Computed values

Within DFT-PBEsol, θ-Al2O3 (remark: doubtful: it includes the strain energy of another functional's geometry) is found to have an E_f of -3.07 eV per atom. Experiment gives Al2O3 (phase not stated) a formation enthalpy of -1675 kJ/mol.

Within DFT-r2SCAN, titanium ruthenium oxide (TiRuO4) (space group P-42_1m) is found to have an E_f of -2.23 eV per atom.

the Ta-W-Mo compound TaW2Mo2 (space group I4/mmm) was studied in SevenNet-0 (machine-learned potential), where its E_f equals -0.13 eV per atom.

Within PET-MAD-S 1.6+D3(BJ) (machine-learned potential), Cs2TiBrI2Cl3 (space group Cm) is found to have an E_f of -1.95 eV per atom.

YInSi2O7 (space group C2) was studied in DFT-r2SCAN (remark: doubtful: it includes the strain energy of another functional's geometry), where its E_f equals -3.04 eV per atom.

Within DFT-r2SCAN, In3AlGa2P3As3 (space group P31m) (remark: doubtful: it includes the strain energy of another functional's geometry) is found to have an E_f of -0.40 eV per atom.

Within DFT (LDA), palladium nickel silicide (PdNiSi) (space group P-62m) (remark: doubtful: it includes the strain energy of another functional's geometry) is found to have an E_f of -0.68 eV per atom.

Na4SeSO8 (space group F222) was studied in MACE-MPA-0 (machine-learned potential), where its E_f equals -1.73 eV per atom.